Calculated properties

Task: estimate the DFT (r2SCAN) result for orthorhombic Co-Ni-Cu compound Co3Ni3Cu (space group #51).
Answer: volumetric mass density 9.18 g/cc, energy relative to competing phases 57 meV atom⁻¹, cohesive energy Ec 4.54 eV atom⁻¹ and Fermi-level density of states 0.74 per eV per atom

Q: What does DFT (r2SCAN) give for monoclinic platinum gold zirconium oxide (Pt2Au2ZrO5) (space group #6)?
A: The cell volume per atom is 13.1 Å³ per atom.

Q: What does r2SCAN+rVV10 give for Al(NO3)2F (space group P-1)?
A: The formation enthalpy is -1.24 eV atom⁻¹.

Q: What does r2SCAN+DMFT at 600 K with a fixed double counting give for Fe4Ru3Pd (space group P-6m2) (double counting: fixed, kelvin: 600)?
A: The percentage of magnetic-ion-derived states at the poorer edge of the DMFT gap Eg, reported as 0 if Eg is zero or set by a wide band is 0.00 %.

Task: estimate the DFT (r2SCAN) result for the (221) surface of TcN (space group Pm-3m).
Answer: surface energy γ 2.07 J/m^2

Q: What does derived from r2SCAN and from AFQMC on cohesion (with the RPA's size correction) give for monoclinic aluminium orthoborate (space group #15)?
A: The atomization energy per unit volume calculated with AFQMC is 0.873 eV/Å³.

Q: What does r2SCAN+rVV10 give for tetragonal thallium bismuth telluride (Tl9BiTe6) (space group #87)?
A: The volumetric mass density is 9.00 g/cc, the energy relative to competing phases is -18 meV atom⁻¹ and the cohesive energy Ec is 2.78 eV atom⁻¹.

Task: estimate the DFT (r2SCAN) result for the (101) surface of Rb3AuO (space group Pnma).
Answer: ionisation energy 2.10 eV

Task: estimate the hybrid DFT (HSE06) result for cubic scandium chromium fluoride (ScCrF6) (space group #225).
Answer: Heyd–Scuseria–Ernzerhof (HSE06) bulk modulus B 109 GPa, shear modulus (HSE06) 51 GPa and elastic modulus E at the HSE06 level 132 GPa

Task: estimate the DFT (r2SCAN) result for PbHg2F6 (space group P321).
Answer: bulk modulus 62 GPa

Task: estimate the r2SCAN+rVV10 result for Y3ScCu4Ge2Si2 (space group Cmc21).
Answer: volumetric mass density 6.00 g/cc, energy relative to competing phases 26 meV atom⁻¹, cohesive energy Ec 5.02 eV atom⁻¹ and Fermi-level density of states 0.16 per eV per atom

Task: estimate the r2SCAN+rVV10 result for tetragonal NbSiSb (space group #129) (without spin polarization).
Answer: volumetric mass density 7.41 g/cc, cohesive energy Ec 5.29 eV atom⁻¹ and Fermi-level density of states 0.155 per eV per atom

Task: estimate the DFT (r2SCAN) result for tetragonal Fe5SiB2 (space group #140).
Answer: formation enthalpy -0.27 eV atom⁻¹

Task: estimate the DFT (r2SCAN) result for triclinic silver ruthenium oxide (Ag4RuO5) (space group #2).
Answer: volumetric mass density 7.53 g/cc, energy relative to competing phases 32 meV atom⁻¹ and cohesive energy Ec 3.64 eV atom⁻¹

Task: estimate the DFT (r2SCAN) result for ScIn3O6 (space group C2).
Answer: calculated Eg^dir 2.29 eV

Task: estimate the DFT (r2SCAN) result for trigonal triberyllium diphosphide (space group #164).
Answer: formation enthalpy -0.26 eV atom⁻¹

Task: estimate the r2SCAN+U result for monoclinic magnesium manganese scandium oxide (MgMnScO4) (space group #15).
Answer: formation enthalpy -2.98 eV atom⁻¹

Task: estimate the DFT (r2SCAN) result for the (-111) face of triclinic zirconium titanium oxide (Zr2TiO6) (space group #2).
Answer: surface energy γ 0.80 J/m^2

Q: What does DFT (r2SCAN) give for triclinic calcium zinc uranium oxide (CaZnUO5) (space group #2)?
A: The formation enthalpy is -2.94 eV atom⁻¹.

Task: estimate the DFT-PBEsol result for tetragonal Ti-Mn-Al compound Ti4MnAl3 (space group #123).
Answer: cell volume per atom 15.0 Å³ per atom

Task: estimate the DFT (r2SCAN) result for tetragonal lanthanum monofluoride (space group #131).
Answer: magnetic moment per atom 0.15 μB/atom

Task: estimate the r2SCAN+rVV10 result for monoclinic BP3O6N2 (space group #5).
Answer: bulk modulus 53 GPa

Task: estimate the DFT (r2SCAN) result for rhombohedral calcium magnesium zirconium nitride (CaMgZr2N4) (space group #166).
Answer: volumetric mass density 5.09 g/cc, energy relative to competing phases 13 meV atom⁻¹ and cohesive energy Ec 5.97 eV atom⁻¹

Task: estimate the DFT (r2SCAN) result for orthorhombic zirconium oxide (Zr2O) (space group #58) (without spin polarization).
Answer: volumetric mass density 6.92 g/cc, cohesive energy Ec 6.70 eV atom⁻¹ and Fermi-level density of states 0.387 per eV per atom